DFT results

Task: estimate the r²SCAN+D3(BJ) result for CuAgBr₂Cl₂ in No. 5 (remark: not the ground state).
Answer: density of states within about 0.4 eV of the Fermi energy 0.355 states/eV per atom, electron spin polarization in an energy window around E_F 0.30 % and maximum local spin moment 0.567 Bohr magnetons

Q: What does DFT (PBEsol) give for Co₃Pt₆NiPd₂ in No. 2?
A: The density of states within about 0.4 eV of the Fermi energy is 1.271 states/eV per atom, the electron spin polarization in an energy window around E_F is -53.67 %, the polycrystalline shear modulus in the Voigt-Reuss-Hill approximation is 107.4 GPa, the VRH Young's modulus is 281.9 GPa, the maximum zone-centre vibrational frequency of the computational cell is 249.0 1/cm and the maximum local spin moment is 2.007 Bohr magnetons.